DFT results

According to r²SCAN-D4//ωB97X-D3(BJ), the gas-phase dissociative ionization e⁻ + SiMeCl2 → SiMeCl⁺ + Cl + 2 e⁻ (remark: not checked against measurements) has a thermochemical threshold E$_{th}$(0 K) of 11.97 eV. According to ωB97M-V//ωB97X-D3(BJ), the loss of I⁻ from TeI$_{4}$ on gas-phase electron attachment to leave neutral TeI$_{3}$ (remark: not checked against measurements) has a thermochemical threshold E$_{th}$(0 K) of -1.97 eV. At the PBE0-D3(BJ)//ωB97X-D3(BJ) level, electron-impact ion-pair formation from gas-phase Ge(OH) giving Ge⁺ + OH⁻ (remark: not checked against measurements) shows a thermochemical threshold E$_{th}$(0 K) of 10.39 eV. According to CCSD(T)//ωB97X-D3(BJ), the gas-phase dissociative electron attachment e⁻ + InH2(NHMe) → InH2⁻ + NHMe (remark: not checked against measurements) has a thermochemical threshold E$_{th}$(0 K) of 1.62 eV. At the B2GP-PLYP-D3(BJ)//ωB97X-D3(BJ) level, the gas-phase electron-impact dissociative ionization BHF$_{2}$ + e⁻ → F⁺ + BHF + 2e⁻ (remark: not checked against measurements) shows a thermochemical threshold E$_{th}$(0 K) of 24.72 eV. According to B2GP-PLYP-D3(BJ)//ωB97X-D3(BJ), the gas-phase electron-impact dissociative ionization CFBr + e⁻ → F⁺ + CBr + 2e⁻ (remark: this method's mean absolute error is over its lab check's limit) has a thermochemical threshold E$_{th}$(0 K) of 22.25 eV. According to CCSD(T)//ωB97X-D3(BJ), the gas-phase DEA channel GeH(CF$_{3}$) + e⁻ → GeH + CF$_{3}$⁻ (remark: not checked against measurements) has a thermochemical threshold E$_{th}$(0 K) of 0.94 eV. According to B2GP-PLYP-D3(BJ)//ωB97X-D3(BJ), the gas-phase DEA channel TiF$_{2}$(OH) + e⁻ → TiF$_{2}$ + OH⁻ (remark: not checked against measurements) has a thermochemical threshold E$_{th}$(0 K) of 3.44 eV. At the ωB97M-V//ωB97X-D3(BJ) level, dissociative electron ionisation of an isolated InH$_{3}$(OH$_{2}$) molecule into InH$_{2}$(OH$_{2}$)⁺, atomic hydrogen and 2 outgoing electrons (remark: not checked against measurements) shows a thermochemical threshold E$_{th}$(0 K) of 8.89 eV. At the r²SCAN-D4//ωB97X-D3(BJ) level, electron-impact ion-pair formation from gas-phase Te(CF$_{3}$) giving CF$_{3}$⁺ + Te⁻ (remark: not checked against measurements) shows a thermochemical threshold E$_{th}$(0 K) of 9.25 eV. At the CCSD(T)//ωB97X-D3(BJ) level, the gas-phase dissociative electron attachment e⁻ + pyrazole → C3H3N2 (SMILES C1=C[N]N=C1) + H⁻ (remark: not checked against measurements) shows a thermochemical threshold E$_{th}$(0 K) of 3.89 eV. At the r²SCAN-D4//ωB97X-D3(BJ) level, the electron-impact fragmentation of TaO(OH)$_{2}$ gas into the cation Ta(OH)$_{2}$⁺ and the atomic anion O⁻ (remark: not checked against measurements; a ground state's spin is unsure) shows a thermochemical threshold E$_{th}$(0 K) of 13.45 eV. At the CCSD(T)//ωB97X-D3(BJ) level, the reaction RuO$_{2}$Br(g) + e⁻ → RuO$_{2}$⁻(g) + Br(g) (remark: not checked against measurements; some of this molecule's thresholds have a large triples correction) shows a thermochemical threshold E$_{th}$(0 K) of 0.54 eV. At the PBE0-D3(BJ)//ωB97X-D3(BJ) level, the gas-phase dissociative ionization e⁻ + SeH(NEtMe) → Se(NEtMe)⁺ + H + 2 e⁻ (remark: not checked against measurements) shows a thermochemical threshold E$_{th}$(0 K) of 10.26 eV. According to PBE0-D3(BJ)//ωB97X-D3(BJ), the gas-phase dissociative electron attachment e⁻ + tBuNH2 → (CH3)2CNH2 + CH3⁻ (parent molecule: tert-butylamine) (remark: not checked against measurements) has a thermochemical threshold E$_{th}$(0 K) of 3.32 eV. According to CCSD(T)//ωB97X-D3(BJ), the gas-phase dissociative electron attachment e⁻ + YEtCl2 → YCl2⁻ + C2H5 (remark: not checked against measurements) has a thermochemical threshold E$_{th}$(0 K) of 1.18 eV. At the CCSD(T)//ωB97X-D3(BJ) level, the loss of F⁻ from SFBr on gas-phase electron attachment to leave neutral SBr (remark: not checked against measurements) shows a thermochemical threshold E$_{th}$(0 K) of 0.05 eV. According to r²SCAN-D4//ωB97X-D3(BJ), the electron-impact fragmentation of IF$_{4}$ gas into the cation IF$_{3}$⁺ and the atomic anion F⁻ (remark: not checked against measurements) has a thermochemical threshold E$_{th}$(0 K) of 9.80 eV. At the B2GP-PLYP-D3(BJ)//ωB97X-D3(BJ) level, the gas-phase dissociative electron attachment e⁻ + MoCpMe(CO)3 → MoMe(CO)3 + Cp⁻ (remark: not checked against measurements) shows a thermochemical threshold E$_{th}$(0 K) of 2.64 eV. According to r²SCAN-D4//ωB97X-D3(BJ), the gas-phase dissociative electron attachment e⁻ + InMe2(NH2) → InMe(NH2)⁻ + CH3 (remark: not checked against measurements; a structure keeps a stray imaginary mode) has a thermochemical threshold E$_{th}$(0 K) of 1.03 eV. At the r²SCAN-D4//ωB97X-D3(BJ) level, the gas-phase dissociative ionization e⁻ + SiF2ClI → SiF2Cl⁺ + I + 2 e⁻ (remark: not checked against measurements) shows a thermochemical threshold E$_{th}$(0 K) of 11.89 eV. At the ωB97M-V//ωB97X-D3(BJ) level, the gas-phase dissociative electron attachment e⁻ + SiF3(OSiMe3) → SiF2(OSiMe3)⁻ + F (remark: not checked against measurements) shows a thermochemical threshold E$_{th}$(0 K) of 4.86 eV. At the B2GP-PLYP-D3(BJ)//ωB97X-D3(BJ) level, the gas-phase ion-pair formation e⁻ + CHBr3 → CBr3⁺ + H⁻ + e⁻ (remark: not checked against measurements) shows a thermochemical threshold E$_{th}$(0 K) of 11.11 eV. At the ωB97M-V//ωB97X-D3(BJ) level, the gas-phase dissociative electron attachment e⁻ + YHEt2 → YHEt⁻ + C2H5 (remark: not checked against measurements) shows a thermochemical threshold E$_{th}$(0 K) of 2.04 eV.